Compound	Symmetry	Case	Method	Average volume per atom [Å3/atom]
ZrPt₆Cu	P4/mmm, tetragonal	at 4 GPa	EAM (force field)	15